PBEsol run on Si: the Si(001) surface with 1 F, 1 Ge and 1 H added, and 1 Si removed, structure d51eda finished: energy referenced to the starting point = -3.66 eV
PBEsol run on AlN: AlN with 1 Ge, 1 O and 1 H added, and 1 Al and 2 N removed, structure 111e3f finished: energy referenced to the starting point = -0.90 eV
PBEsol run on GaN: GaN with 1 O and 3 H added, and 1 Ga and 1 N removed, in charge state +1, structure 4f100c finished: energy referenced to the starting point = -0.78 eV
PBEsol run on SiC: 4H-SiC with 2 Al and 3 C added, and 2 Si removed, in charge state −1, structure c127f8 finished: energy referenced to the starting point = 0.00 eV